- Na2Zn2O3 [P21/c]: DFT (PBEsol) calculated maximum bandgap in the neighbourhood of the Fermi energy 1.037 eV, calculated E_gap (HOMO-LUMO) 1.037 eV